Calculated properties

Formula & Space group & Case & Functional & Remark & Result \\
\hline
cubic diamond (carbon) & - & substitutional Cu atom (CuC), neutral defect with 3 unpaired electrons, concentration 1 × 10²⁰ cm⁻³ & PBEsol (partly with r2SCAN force constants) + T-matrix and Boltzmann transport & the same calculation in r2SCAN missed its lab check; leaves out scattering by the defect's spin or reorientation; from a small supercell, whose images affect the defect strongly & phonon heat conductivity at a temperature of 200 K 946 W m-1 K-1; phonon heat conductivity at a temperature of 400 K 518 W m-1 K-1; phonon heat conductivity at a temperature of 600 K 438 W m-1 K-1 \\
Ir(111) with one fcc-bound O atom per four top-layer Ir atoms (2×2 periodicity) & - & O atom (in C6H15O3Si; bonded to C and Si; one of 2 alike) of reacted Si(OEt)4 (split into C6H15O3Si (on Ir and O) and C2H5O (on Ir)), adsorbed at a surface density of 0.98 × 10¹⁴ per cm² & r2SCAN+rVV10 & other products may be lower & interatomic distance between bonded O and C atoms 1.42 Å; interatomic distance between bonded O and Si atoms 1.63 Å; Δz above the uppermost heavy atom of the adsorbate-free surface 2.6 Å \\
Si–O hydrolysis (cluster: Si(OH)3-OSiH3, model for: SiO2, reagent and solvent: water) & - & associative pathway in pure water, 4 extra explicit H2O & ωB97M-V/C-PCM//B3LYP-D4 & this method missed its lab check; the change with temperature is unreliable & common logarithm of the transition-state theory (TST) rate per bond per second in pure water at 80 °C -3.6; common logarithm of the transition-state theory (TST) rate per bond per second in pure water at 160 °C -2.6 \\
freestanding (010)-oriented monoclinic ZrO2 (P21/c) thin film with a thickness of 6 cation layers & - & surface oxygen replaced by fluorine (2 F per O), 1 O exchanged per side per 27 Å² & r2SCAN+rVV10 & not checked against measurements; the k-mesh can miss a band edge & ionisation potential averaged over the two faces 8.34 eV; electron affinity averaged over both surfaces 3.95 eV; computed band gap (counting any surface states) 4.4 eV \\
SiHCl3 on Si-terminated NbSi2(10-12) & - & - & RPBE//rev-vdW-DF2 & the same calculation in rev-vdW-DF2 missed its lab check; some starts fell apart, so it may be short-lived & adsorption energy E_ads (negative = bound) 0.21 eV; formation energy relative to HCl(g), SiH4(g) and H2(g) -1.93 eV \\
reactant complex of the gas-phase reaction Mo(cyclo[CH2CHCHCHCHCHCH])(CO)2 + Si(OH)(NH2)3 → MoH(cyclo[CH2CHCHCHCHCHCH])(OSi(NH2)3)(CO)2 & - & singlet; second reactant: a molecular model of a silanol on nitride; surface modeled: silicon nitride & ωB97M-V//ωB97X-D3(BJ) & not checked against measurements & enthalpy relative to the separated reactants at 298 K -116.2 kJ/mol \\
N-terminated ε-TaN(10-11) with one Ta atom 3.3 Å below the surface replaced by B & - & off-site relaxation of B & r2SCAN+rVV10 on rescaled rev-vdW-DF2 geometries & the same calculation in rev-vdW-DF2 missed its lab check on pure metals & reaction energy of B-for-Ta substitution by BH3 gas, with 3/2 H2(g) and solid Ta as by-products 2.97 eV \\
decomposition of adsorbed CH3OH to adsorbed CH3 and adsorbed OH on the Rh(211) surface & - & - & harmonic transition-state theory on rev-vdW-DF2 & this method missed its lab check on barriers; a lower path, on which other bonds change too, may exist & log₁₀ of the forward rate constant k_f (s⁻¹) at 200 °C -0.8; log₁₀ of the forward rate constant k_f (s⁻¹) at 300 °C 1.6; log₁₀ of the forward rate constant k_f (s⁻¹) at 400 °C 3.3; log10 of the reverse rate constant in s⁻¹ at 300 °C, per site at unit coverages -6.8; reactive sticking coefficient at 300 °C (log10) -7.5 \\
rock salt Al0.67Sc0.33N with Ti on 4.17% of the cation sites and C on 4.17% of the anion sites & - & stress-free, one quasi-random Al30Sc16Ti2C2N46 cell & r2SCAN+rVV10 & this method missed its lab check & relative energy with respect to the wurtzite phase 92.7 meV per formula unit \\
c-elemental silicon & - & substitutional B atom neighboring a substitutional Se atom (BSi–SeSi), charge +1, atom: Se with 1 B at 2.46 Å and 3 Si at 2.50 Å, part of the defect & HSE06 ΔSCF on r2SCAN geometries & such values missed their lab check, which had only other elements; one k-point can split like atoms by about 0.3 eV; less sure, as charge may have moved towards the hole & ΔE_B(Se 3d) relative to Se_Si (q = 0) 0.93 eV \\
freestanding (100)-oriented film of TiO2 in the α-PbO2 structure (Pbcn, 5 cation layers thick) & - & indices based on a 4.5 × 5.5 × 4.9 Å unit cell, bare surfaces & LDA on r2SCAN+rVV10 geometries & not checked against measurements; these methods wrongly put other TiO2 phases below rutile & energy relative to bulk rutile (P42/mnm) 478.3 meV per cation; bulk transformation energy from rutile (P42/mnm) to the polymorph from which the slab was cut -28.2 meV per cation \\
EtCOOH adsorbed on TiN(111), with a full layer of O in the places of the next N, and H on one O in three & - & molecular adsorption, coverage 1.08 nm⁻² & r2SCAN+rVV10 & an idealized termination & shortest O-H···O hydrogen bond length, from the adsorbate's H to the acceptor 1.61 Å; largest-magnitude change in O-H bond length on adsorption (signed) 0.042 Å; largest-magnitude change in C-O bond length on adsorption (signed) -0.031 Å; largest C-C bond length change upon adsorption 0.018 Å \\
wurtzite gallium(III) nitride & P63mc, no. 186 & Cu-on-Ga substitution (CuGa), charge -1, spin 1/2, about Cs symmetry, nucleus: N with 3 Ga at 1.90 to 1.91 Å and 1 Cu at 2.05 Å, 2.05 Å from the atom with the most spin & r2SCAN on HSE06 geometries & - & e²Qq/h (¹⁴N) -1.12 MHz; Voronoi spin population of the atom 0.039 electrons \\
Ge(001)-(2×1):Br & - & reaction H2(g) + Br* → H* + HBr(g) (exchange with a surface group; the two bonds swap partners) at a surface Ge atom, 2.56 nm² supercell & HSE06-D3(BJ)//r2SCAN+rVV10 & not checked against measurements & pre-reaction adsorption energy, negative when bound -0.05 eV; reaction energy from separated reactants to separated products 0.76 eV; E(adsorbed products) − E(separated reactants), before desorption 0.50 eV; energy cost of desorbing the gaseous product from the surface 0.25 eV \\
amorphous InGaZnO4 (cooled at 270 K/ps) & - & O atom (bonded to 2 In, 1 Ga and 1 Zn; 3.52 Å from the defect) at an O vacancy (charge 0; the missing O was bonded to 3 In and 1 Ga; nearest metals In at 1.5 Å, In at 2.1 Å, In at 2.4 Å, Ga at 2.8 Å and In at 3.7 Å) & LAK on r2SCAN geometries & such values missed their lab check; a learned potential made the glass & C_Q(¹⁷O) 4.50 MHz \\
SiI3OC(CH3)(CHC(CH3)(O))* → SiI2OC(CH3)(CHC(CH3)(O))* + I* on Si-terminated NiSi2(111) & - & - & RPBE//rev-vdW-DF2 & - & TS energy vs. gas-phase reactant 0.43 eV \\
AlN(10-10), with one NH2 on each top Al and one H on each top N & - & band of the bend of NH bonded to Al and Hf (the higher in wavenumber of 2 such; one mode per cell) at the reacting site after the step N-H* + HfCl4 → N-HfCl3* + HCl, 0.9 nm² cell & PBEsol & the product may have lower forms & ν̃_harm 970 cm⁻¹ \\
gas-phase reaction Mg(SiH3)Cl → MgCl + SiH3 & - & - & a collision-limit estimate on ωB97M-V//PBE0-D3(BJ) & not checked against measurements & upper-limit estimate of log10(k_∞ / s⁻¹) at T = 200 °C -10.8; upper-limit estimate of log10(k_∞ / s⁻¹) at T = 300 °C -5.9; upper-limit estimate of log10(k_∞ / s⁻¹) at T = 400 °C -2.5 \\
rock-salt magnesia & - & Mg vacancy neighboring the H interstitial (V_Mg–H_i), charge 0, spin 1/2, about C4v symmetry, nucleus: H with 1 O at 0.98 Å, part of the defect, 3.13 Å from the atom with the most spin & PBEsol on HSE06 geometries & HSE06, which gave the structure, may spread the hole too far & A_iso(¹H) -0.02 MHz; T(¹H) (A∥ = A_iso + 2T) 1.16 MHz; Voronoi spin population of the atom -0.001 electrons \\
aqueous conversion of [Pb(C2O4)(H2O)3] (square pyramidal, singlet, ligand bound by 2 carboxyl O) to [Pb(C2O4)(H2O)4] (octahedral, singlet, ligand bound by 2 carboxyl O) & - & balanced by liquid water; ligand, in any protonation state: oxalate & ωB97M-V/SMD//B3LYP-D4 with 12 explicit outer waters and a learned potential's vibrations & not checked against measurements; unsure by about 10 kJ/mol & standard Gibbs free energy change at 25 °C 11.0 kJ/mol \\
free-standing (011)-oriented film of polar orthorhombic HfO2 (Pmn21, 5 cation layers thick) & - & indexed on a 3.4 × 5.1 × 3.8 Å cell, with 2 H2O taken up on each face per 43 Å² cell, faces named by its polarization as cut & r2SCAN+rVV10 & not checked against measurements; the film left that phase as it relaxed, and what it became depends on the search & mean d(M–O_3c) at the P⁻ surface 2.12 Å; mean net atomic charge from Bader analysis for oxygen bonded to 3 cations on the face at the negative end of the polarisation -1.32 e; mean d(M–O_4c) at the P⁻ surface 2.17 Å; mean net atomic charge from Bader analysis for oxygen bonded to 4 cations on the face at the negative end of the polarisation -1.35 e; ⟨d(M–OH)⟩ for OH bound to 1 cation on the P− face 2.08 Å; average net Bader charge of 1-fold cation-coordinated OH at the negative polar surface -0.69 e \\
lithium and titanium co-doped AlN, rocksalt phase, at 4.17% and 8.33% of the cation sites, respectively & - & 0 GPa, Al42Ti4Li2N48 quasirandom supercell, single configuration & LDA & the same calculation in r2SCAN+rVV10 missed its lab check & relative energy with respect to the wurtzite phase 104.3 meV per formula unit \\
reaction RuOF(g) + e⁻ → RuF⁺(g) + O(g) + 2e⁻ & - & - & r2SCAN-D4//ωB97X-D3(BJ) & not checked against measurements; a ground state's spin is unsure & thermochemical threshold E_th(0 K) 13.52 eV \\
Rh_Ru in a-Ru50Ti50 & - & avg. over sites & r²SCAN & not checked against measurements; a learned potential made the glass & E_f of the substitutional defect relative to bulk Rh and bulk Ru -0.49 eV \\